First-principles data

r2SCAN run on Ce₂MnN₃ in Immm finished: percentage change in lattice constant a for a volume change of 1% = 0.47, Δb/b (%) per 1% ΔV/V = 0.28, % change in c per 1% change in cell volume = 0.25
r2SCAN run on β-K2SO4-type Cs₂SeO₄ (remark: without LO-TO splitting) finished: highest Γ-point phonon frequency = 878 cm^-1
r²SCAN+rVV10 run on CsDyZnTe3 in Cmcm finished: rms displacement of Cs along the a axis at 298 K = 0.144 Å, square root of the b-axis mean-square displacement of Cs at 298 K = 0.142 Å, rms displacement of Cs along c at 298 K = 0.184 Å, rms displacement of Dy along the a axis at 298 K = 0.102 Å, square root of the b-axis mean-square displacement of Dy at 298 K = 0.133 Å, rms displacement of Dy along c at 298 K = 0.105 Å
r2SCAN run on Eu7Cl2F12 in P-6 finished: Eu phonon band center = 107 cm^-1, Cl phonon band center = 158 cm^-1, F phonon band center = 247 cm^-1
r²SCAN with spin–orbit coupling run on Sr₂Sb₂O₂S₃ in C2/m, hole transport finished: thermopower S with 1e+18 carriers/cm³ at 600 K = 569 μV K⁻¹, thermopower S with 1e+19 carriers/cm³ at 600 K = 373 μV K⁻¹, thermopower S with 1e+20 carriers/cm³ at 600 K = 192 μV K⁻¹, thermopower S with 1e+21 carriers/cm³ at 600 K = 78 μV K⁻¹
r²SCAN with spin–orbit coupling run on t-HfO₂, electron carriers finished: thermopower S with 1e+18 carriers/cm³ at 300 K = -539 μV K⁻¹, thermopower S with 1e+19 carriers/cm³ at 300 K = -344 μV K⁻¹, thermopower S with 1e+20 carriers/cm³ at 300 K = -165 μV K⁻¹, thermopower S with 1e+21 carriers/cm³ at 300 K = -51 μV K⁻¹
r2SCAN run on NdS₂ in P2₁/c, T = 600 K finished: κ_L along a in a single 100 nm grain = 1.2 W/m-K, intragranular κ_lat along the b axis (grain size 100 nm) = 1.4 W/m-K, c-axis lattice thermal conductivity of a single 100 nm grain = 1.3 W/m-K
r²SCAN+rVV10 run on hexagonal CdS finished: specific heat (300 K) = 0.321 J/g·K